{"compound": "ZrOsAs", "space_group": "P31m", "system": "Sb substituting for As (next to 6 Os and 3 Zr), 1 in 9", "method": "r²SCAN", "ΔE_sub [eV]": 0.9}